DFT results

PBEsol+DMFT run on Ti2FeCoSb2 [I-42d], neutral Ti vacancy, 24-atom cell finished: highest long-lived on-site d-electron moment in the paramagnetic (PM) phase = 1.696 Bohr magnetons, largest instantaneous d-electron local moment = 2.225 Bohr magnetons
PBEsol+DMFT run on CoPtNi2Al2 [P4mm] finished: highest long-lived on-site d-electron moment in the paramagnetic (PM) phase = 0.649 Bohr magnetons, largest instantaneous d-electron local moment = 1.506 Bohr magnetons, quasiparticle mass renormalisation = 1.702
PBEsol+DMFT run on NiTaO4 [I41md], (110) surface, 11.6 Å film finished: highest long-lived on-site d-electron moment in the paramagnetic (PM) phase = 1.025 Bohr magnetons, largest instantaneous d-electron local moment = 1.397 Bohr magnetons
PBEsol+DMFT run on FeSi [Pm-3m], Sb substituting for Si, 1 in 16 finished: highest long-lived on-site d-electron moment in the paramagnetic (PM) phase = 0.228 Bohr magnetons, largest instantaneous d-electron local moment = 1.582 Bohr magnetons
PBEsol+DMFT run on SnTiS4 [P-3m1], neutral missing S atom (VS) (site 4 of 4), 36-atom cell finished: highest long-lived on-site d-electron moment in the paramagnetic (PM) phase = 0.325 Bohr magnetons, largest instantaneous d-electron local moment = 1.461 Bohr magnetons
PBEsol+DMFT run on CoTeBr [Cm], neutral missing Co atom (VCo), 36-atom cell finished: highest long-lived on-site d-electron moment in the paramagnetic (PM) phase = 0.144 Bohr magnetons, largest instantaneous d-electron local moment = 1.374 Bohr magnetons
PBEsol+DMFT run on Al3CuLiNiY3 [P-62c] finished: highest long-lived on-site d-electron moment in the paramagnetic (PM) phase = 0.046 Bohr magnetons, largest instantaneous d-electron local moment = 0.990 Bohr magnetons, quasiparticle mass renormalisation = 1.028
PBEsol+DMFT run on SnMnAgSe4 [Imma] finished: highest long-lived on-site d-electron moment in the paramagnetic (PM) phase = 3.239 Bohr magnetons, largest instantaneous d-electron local moment = 3.477 Bohr magnetons
PBEsol+DMFT run on NiIr9Fe2 [P4/mmm] finished: highest long-lived on-site d-electron moment in the paramagnetic (PM) phase = 0.690 Bohr magnetons, largest instantaneous d-electron local moment = 1.972 Bohr magnetons
PBEsol+DMFT run on H3CuZnO3Cl [P21/m], neutral native H interstitial (H_i), 36-atom cell finished: highest long-lived on-site d-electron moment in the paramagnetic (PM) phase = 0.895 Bohr magnetons, largest instantaneous d-electron local moment = 0.957 Bohr magnetons
PBEsol+DMFT run on MnZrGe, (001) film, about 14 Å thick (on the ordered crystal's own axes), with Ti for the outermost Zr finished: highest long-lived on-site d-electron moment in the paramagnetic (PM) phase = 0.485 Bohr magnetons, largest instantaneous d-electron local moment = 1.970 Bohr magnetons, quasiparticle mass renormalisation = 1.494
PBEsol+DMFT run on Au2MnMg [Fm-3m] finished: highest long-lived on-site d-electron moment in the paramagnetic (PM) phase = 3.756 Bohr magnetons, largest instantaneous d-electron local moment = 3.840 Bohr magnetons
PBEsol+DMFT run on V2SnPtSe8 [C2/m], sheet, 2 layers (remark: doubtful: the cells may differ in a second way, such as a distortion that only some of them made, so their differences needn't come from the stated change) finished: highest long-lived on-site d-electron moment in the paramagnetic (PM) phase = 1.041 Bohr magnetons, largest instantaneous d-electron local moment = 2.027 Bohr magnetons, quasiparticle mass renormalisation = 1.991
PBEsol+DMFT run on RhIr2Fe, (100) film, about 8 Å thick ({110} on the underlying tetragonal axes), with Ru for the outermost Fe finished: highest long-lived on-site d-electron moment in the paramagnetic (PM) phase = 1.721 Bohr magnetons, largest instantaneous d-electron local moment = 2.366 Bohr magnetons, quasiparticle mass renormalisation = 1.819
PBEsol+DMFT run on CrF5 [Pbcm] finished: highest long-lived on-site d-electron moment in the paramagnetic (PM) phase = 1.002 Bohr magnetons, largest instantaneous d-electron local moment = 1.678 Bohr magnetons
PBEsol+DMFT run on Sr2MnS2F2 [P-4m2] finished: highest long-lived on-site d-electron moment in the paramagnetic (PM) phase = 4.697 Bohr magnetons, largest instantaneous d-electron local moment = 4.730 Bohr magnetons